Calculations on electrons in V2O5 (space group Pnma) with r2SCAN + SOC yield a Seebeck coefficient S at room temperature and doping concentration 1e+18 cm⁻³ of -685 μV K⁻¹, a Seebeck coefficient S at room temperature and doping concentration 1e+19 cm⁻³ of -487 μV K⁻¹, a Seebeck coefficient S at room temperature and doping concentration 1e+20 cm⁻³ of -292 μV K⁻¹ and a Seebeck coefficient S at room temperature and doping concentration 1e+21 cm⁻³ of -115 μV K⁻¹. With r2SCAN + SOC, we obtain for n-type carriers in Ca2 O3 Sr1 (space group P-3m1) a Seebeck coefficient S at room temperature and doping concentration 1e+18 cm⁻³ of -527 μV K⁻¹, a Seebeck coefficient S at room temperature and doping concentration 1e+19 cm⁻³ of -330 μV K⁻¹, a Seebeck coefficient S at room temperature and doping concentration 1e+20 cm⁻³ of -148 μV K⁻¹ and a Seebeck coefficient S at room temperature and doping concentration 1e+21 cm⁻³ of -38 μV K⁻¹. Calculations on electrons in Li4(OH)3Cl (space group P21/m) with r2SCAN + SOC yield a Seebeck coefficient S at room temperature and doping concentration 1e+18 cm⁻³ of -430 μV K⁻¹, a Seebeck coefficient S at room temperature and doping concentration 1e+19 cm⁻³ of -237 μV K⁻¹ and a Seebeck coefficient S at room temperature and doping concentration 1e+20 cm⁻³ of -82 μV K⁻¹. With HSE06 + SOC, we obtain for p-type carriers in ordered In0.875Al0.125Sb (space group F-43m) a Seebeck coefficient S at room temperature and doping concentration 1e+18 cm⁻³ of 409 μV K⁻¹, a Seebeck coefficient S at room temperature and doping concentration 1e+19 cm⁻³ of 218 μV K⁻¹ and a Seebeck coefficient S at room temperature and doping concentration 1e+20 cm⁻³ of 74 μV K⁻¹. Calculations on n-type carriers in Ba2 Bi1 P1 Zn1 (space group P21/m) with r2SCAN + SOC (remark: The undoped crystal's own electrons and holes change the coefficient by 10 μV/K or more up to 10¹⁹ per cm³ at 600 K and up to 10²⁰ at 900 K, and the second set's often at heavier doping and lower temperature too. Those values, of which some even have their sign reversed, hang on the gap, and on giving electrons and holes the same relaxation time. r2SCAN usually makes a gap too narrow. HSE06 gives these bands a gap of 0.64 eV) yield a Seebeck coefficient S at room temperature and doping concentration 1e+18 cm⁻³ of -579 μV K⁻¹, a Seebeck coefficient S at room temperature and doping concentration 1e+19 cm⁻³ of -382 μV K⁻¹, a Seebeck coefficient S at room temperature and doping concentration 1e+20 cm⁻³ of -195 μV K⁻¹ and a Seebeck coefficient S at room temperature and doping concentration 1e+21 cm⁻³ of -54 μV K⁻¹. With HSE06 + SOC, we obtain for n-type carriers in O6 Pb3 Ti1 (space group Cmc21) a Seebeck coefficient S at room temperature and doping concentration 1e+18 cm⁻³ of -436 μV K⁻¹, a Seebeck coefficient S at room temperature and doping concentration 1e+19 cm⁻³ of -244 μV K⁻¹, a Seebeck coefficient S at room temperature and doping concentration 1e+20 cm⁻³ of -92 μV K⁻¹ and a Seebeck coefficient S at room temperature and doping concentration 1e+21 cm⁻³ of -27 μV K⁻¹. With r2SCAN + SOC, we obtain for p-type carriers in Ge3 Li1 Sr2 (space group Fmmm) (remark: The undoped crystal's own electrons and holes change the coefficient by 10 μV/K or more up to 10²⁰ per cm³ at 300 K, up to 10²¹ at 600 K and up to 10²¹ at 900 K, and the second set's often at heavier doping and lower temperature too. Those values, of which some even have their sign reversed, hang on the overlap, and on giving electrons and holes the same relaxation time. r2SCAN can close a real gap. HSE06 gives these bands no gap) a Seebeck coefficient S at room temperature and doping concentration 1e+18 cm⁻³ of -7 μV K⁻¹, a Seebeck coefficient S at room temperature and doping concentration 1e+19 cm⁻³ of -7 μV K⁻¹, a Seebeck coefficient S at room temperature and doping concentration 1e+20 cm⁻³ of -6 μV K⁻¹ and a Seebeck coefficient S at room temperature and doping concentration 1e+21 cm⁻³ of 10 μV K⁻¹. With HSE06 + SOC, we obtain for p-type carriers in S2 Sr1 Te1 (space group C2/c) a Seebeck coefficient S at room temperature and doping concentration 1e+18 cm⁻³ of 714 μV K⁻¹, a Seebeck coefficient S at room temperature and doping concentration 1e+19 cm⁻³ of 516 μV K⁻¹, a Seebeck coefficient S at room temperature and doping concentration 1e+20 cm⁻³ of 318 μV K⁻¹ and a Seebeck coefficient S at room temperature and doping concentration 1e+21 cm⁻³ of 124 μV K⁻¹. With HSE06 + SOC, we obtain for p-type carriers in Cd1 K2 O6 Se2 (space group R-3m) (remark: The holes are so heavy that they may hop rather than move in bands, which the calculation assumes) a Seebeck coefficient S at room temperature and doping concentration 1e+18 cm⁻³ of 797 μV K⁻¹, a Seebeck coefficient S at room temperature and doping concentration 1e+19 cm⁻³ of 599 μV K⁻¹, a Seebeck coefficient S at room temperature and doping concentration 1e+20 cm⁻³ of 400 μV K⁻¹ and a Seebeck coefficient S at room temperature and doping concentration 1e+21 cm⁻³ of 198 μV K⁻¹. Calculations on n-type carriers in Mo3 S4 Se4 W1 (space group P3m1) with r2SCAN + SOC (remark: The undoped crystal's own electrons and holes change the coefficient by 10 μV/K or more up to 10¹⁸ per cm³ at 600 K and up to 10¹⁹ at 900 K, and the second set's often at heavier doping and lower temperature too. Those values hang on the gap, and on giving electrons and holes the same relaxation time. r2SCAN usually makes a gap too narrow. HSE06 gives these bands a gap of 0.90 eV) yield a Seebeck coefficient S at room temperature and doping concentration 1e+18 cm⁻³ of -474 μV K⁻¹, a Seebeck coefficient S at room temperature and doping concentration 1e+19 cm⁻³ of -276 μV K⁻¹, a Seebeck coefficient S at room temperature and doping concentration 1e+20 cm⁻³ of -88 μV K⁻¹ and a Seebeck coefficient S at room temperature and doping concentration 1e+21 cm⁻³ of -43 μV K⁻¹. With r2SCAN + SOC, we obtain for n-type carriers in Hf1 Ni4 Sb4 Zr2 (space group I-42m) (remark: The undoped crystal's own electrons and holes change the coefficient by 10 μV/K or more up to 10¹⁸ per cm³ at 600 K and up to 10¹⁹ at 900 K, and the second set's often at heavier doping and lower temperature too. Those values hang on the gap, and on giving electrons and holes the same relaxation time. HSE06 gives these bands a gap of 0.82 eV) a Seebeck coefficient S at room temperature and doping concentration 1e+18 cm⁻³ of -573 μV K⁻¹, a Seebeck coefficient S at room temperature and doping concentration 1e+19 cm⁻³ of -376 μV K⁻¹, a Seebeck coefficient S at room temperature and doping concentration 1e+20 cm⁻³ of -192 μV K⁻¹ and a Seebeck coefficient S at room temperature and doping concentration 1e+21 cm⁻³ of -57 μV K⁻¹. Calculations on p-type carriers in O4 Se1 Te1 (space group Cc) with r2SCAN + SOC yield a Seebeck coefficient S at room temperature and doping concentration 1e+18 cm⁻³ of 694 μV K⁻¹, a Seebeck coefficient S at room temperature and doping concentration 1e+19 cm⁻³ of 496 μV K⁻¹, a Seebeck coefficient S at room temperature and doping concentration 1e+20 cm⁻³ of 300 μV K⁻¹ and a Seebeck coefficient S at room temperature and doping concentration 1e+21 cm⁻³ of 117 μV K⁻¹. Calculations on p-type carriers in tetragonal sodium borohydride (space group P42/nmc) with r2SCAN + SOC yield a Seebeck coefficient S at room temperature and doping concentration 1e+18 cm⁻³ of 669 μV K⁻¹, a Seebeck coefficient S at room temperature and doping concentration 1e+19 cm⁻³ of 471 μV K⁻¹, a Seebeck coefficient S at room temperature and doping concentration 1e+20 cm⁻³ of 278 μV K⁻¹ and a Seebeck coefficient S at room temperature and doping concentration 1e+21 cm⁻³ of 119 μV K⁻¹. Calculations on p-type carriers in Ba3 Mo2 O9 (space group R-3c) with HSE06 + SOC (remark: The holes are so heavy that they may hop rather than move in bands, which the calculation assumes) yield a Seebeck coefficient S at room temperature and doping concentration 1e+18 cm⁻³ of 702 μV K⁻¹, a Seebeck coefficient S at room temperature and doping concentration 1e+19 cm⁻³ of 504 μV K⁻¹, a Seebeck coefficient S at room temperature and doping concentration 1e+20 cm⁻³ of 305 μV K⁻¹ and a Seebeck coefficient S at room temperature and doping concentration 1e+21 cm⁻³ of 109 μV K⁻¹. Calculations on p-type carriers in Ba2 N4 Ti1 Zr1 (space group P4mm) with r2SCAN + SOC (remark: The undoped crystal's own electrons and holes change the coefficient by 10 μV/K or more up to 10¹⁸ per cm³ at 900 K, and the second set's often at heavier doping and lower temperature too. Those values hang on the gap, and on giving electrons and holes the same relaxation time. r2SCAN usually makes a gap too narrow. HSE06 gives these bands a gap of 1.86 eV) yield a Seebeck coefficient S at room temperature and doping concentration 1e+18 cm⁻³ of 545 μV K⁻¹, a Seebeck coefficient S at room temperature and doping concentration 1e+19 cm⁻³ of 349 μV K⁻¹, a Seebeck coefficient S at room temperature and doping concentration 1e+20 cm⁻³ of 174 μV K⁻¹ and a Seebeck coefficient S at room temperature and doping concentration 1e+21 cm⁻³ of 87 μV K⁻¹. Calculations on n-type carriers in Ca6 F1 N1 Sn2 (space group Fm-3m) with r2SCAN + SOC (remark: The undoped crystal's own electrons and holes change the coefficient by 10 μV/K or more up to 10¹⁸ per cm³ at 600 K and up to 10¹⁹ at 900 K, and the second set's often at heavier doping and lower temperature too. Those values hang on the gap, and on giving electrons and holes the same relaxation time. r2SCAN usually makes a gap too narrow. HSE06 gives these bands a gap of 0.51 eV) yield a Seebeck coefficient S at room temperature and doping concentration 1e+18 cm⁻³ of -335 μV K⁻¹, a Seebeck coefficient S at room temperature and doping concentration 1e+19 cm⁻³ of -159 μV K⁻¹ and a Seebeck coefficient S at room temperature and doping concentration 1e+20 cm⁻³ of -56 μV K⁻¹. With HSE06 + SOC, we obtain for p-type carriers in Ca3 N3 V1 (space group Cmcm) a Seebeck coefficient S at room temperature and doping concentration 1e+18 cm⁻³ of 749 μV K⁻¹, a Seebeck coefficient S at room temperature and doping concentration 1e+19 cm⁻³ of 551 μV K⁻¹, a Seebeck coefficient S at room temperature and doping concentration 1e+20 cm⁻³ of 351 μV K⁻¹ and a Seebeck coefficient S at room temperature and doping concentration 1e+21 cm⁻³ of 144 μV K⁻¹. Calculations on p-type carriers in scandium(III) telluride (space group P-31c) with HSE06 + SOC yield a Seebeck coefficient S at room temperature and doping concentration 1e+18 cm⁻³ of 348 μV K⁻¹, a Seebeck coefficient S at room temperature and doping concentration 1e+19 cm⁻³ of 168 μV K⁻¹ and a Seebeck coefficient S at room temperature and doping concentration 1e+20 cm⁻³ of 54 μV K⁻¹. With r2SCAN + SOC, we obtain for p-type carriers in fcc scandium trihydride (remark: The undoped crystal's own electrons and holes change the coefficient by 10 μV/K or more up to 10²¹ per cm³ at 300 K, up to 10²¹ at 600 K and up to 10²¹ at 900 K, and the second set's often at heavier doping and lower temperature too. Those values, of which some even have their sign reversed, hang on the overlap, and on giving electrons and holes the same relaxation time. r2SCAN can close a real gap. HSE06 gives these bands no gap) a Seebeck coefficient S at room temperature and doping concentration 1e+18 cm⁻³ of -7 μV K⁻¹, a Seebeck coefficient S at room temperature and doping concentration 1e+19 cm⁻³ of -7 μV K⁻¹, a Seebeck coefficient S at room temperature and doping concentration 1e+20 cm⁻³ of -7 μV K⁻¹ and a Seebeck coefficient S at room temperature and doping concentration 1e+21 cm⁻³ of -2 μV K⁻¹. Calculations on p-type carriers in CdI2-type hafnium disulfide with r2SCAN + SOC (remark: The undoped crystal's own electrons and holes change the coefficient by 10 μV/K or more up to 10¹⁸ per cm³ at 900 K, and the second set's often at heavier doping and lower temperature too. Those values hang on the gap, and on giving electrons and holes the same relaxation time. r2SCAN usually makes a gap too narrow. HSE06 gives these bands a gap of 1.84 eV) yield a Seebeck coefficient S at room temperature and doping concentration 1e+18 cm⁻³ of 581 μV K⁻¹, a Seebeck coefficient S at room temperature and doping concentration 1e+19 cm⁻³ of 382 μV K⁻¹, a Seebeck coefficient S at room temperature and doping concentration 1e+20 cm⁻³ of 185 μV K⁻¹ and a Seebeck coefficient S at room temperature and doping concentration 1e+21 cm⁻³ of 47 μV K⁻¹. With HSE06 + SOC, we obtain for p-type carriers in magnesium hydrogen selenite (space group P21/c) (remark: The holes are so heavy that they may hop rather than move in bands, which the calculation assumes) a Seebeck coefficient S at room temperature and doping concentration 1e+18 cm⁻³ of 770 μV K⁻¹, a Seebeck coefficient S at room temperature and doping concentration 1e+19 cm⁻³ of 572 μV K⁻¹, a Seebeck coefficient S at room temperature and doping concentration 1e+20 cm⁻³ of 374 μV K⁻¹ and a Seebeck coefficient S at room temperature and doping concentration 1e+21 cm⁻³ of 177 μV K⁻¹. Calculations on holes in Rb2Si2O5 (space group C2/c) with r2SCAN + SOC (remark: The holes are so heavy that they may hop rather than move in bands, which the calculation assumes) yield a Seebeck coefficient S at room temperature and doping concentration 1e+18 cm⁻³ of 709 μV K⁻¹, a Seebeck coefficient S at room temperature and doping concentration 1e+19 cm⁻³ of 510 μV K⁻¹, a Seebeck coefficient S at room temperature and doping concentration 1e+20 cm⁻³ of 312 μV K⁻¹ and a Seebeck coefficient S at room temperature and doping concentration 1e+21 cm⁻³ of 116 μV K⁻¹. Calculations on n-type carriers in 2H-molybdenum disulfide with r2SCAN + SOC (remark: The undoped crystal's own electrons and holes change the coefficient by 10 μV/K or more up to 10¹⁸ per cm³ at 900 K, and the second set's often at heavier doping and lower temperature too. Those values hang on the gap, and on giving electrons and holes the same relaxation time. r2SCAN usually makes a gap too narrow. HSE06 gives these bands a gap of 1.42 eV) yield a Seebeck coefficient S at room temperature and doping concentration 1e+18 cm⁻³ of -633 μV K⁻¹, a Seebeck coefficient S at room temperature and doping concentration 1e+19 cm⁻³ of -435 μV K⁻¹, a Seebeck coefficient S at room temperature and doping concentration 1e+20 cm⁻³ of -242 μV K⁻¹ and a Seebeck coefficient S at room temperature and doping concentration 1e+21 cm⁻³ of -87 μV K⁻¹. With r2SCAN + SOC, we obtain for electrons in Sn2Te5 (space group C2/m) (remark: The undoped crystal's own electrons and holes change the coefficient by 10 μV/K or more up to 10¹⁸ per cm³ at 300 K, up to 10¹⁹ at 600 K and up to 10²⁰ at 900 K, and the second set's often at heavier doping and lower temperature too. Those values, of which some even have their sign reversed, hang on the gap, and on giving electrons and holes the same relaxation time. r2SCAN usually makes a gap too narrow. HSE06 gives these bands a gap of 0.32 eV) a Seebeck coefficient S at room temperature and doping concentration 1e+18 cm⁻³ of -239 μV K⁻¹, a Seebeck coefficient S at room temperature and doping concentration 1e+19 cm⁻³ of -119 μV K⁻¹, a Seebeck coefficient S at room temperature and doping concentration 1e+20 cm⁻³ of -81 μV K⁻¹ and a Seebeck coefficient S at room temperature and doping concentration 1e+21 cm⁻³ of -58 μV K⁻¹.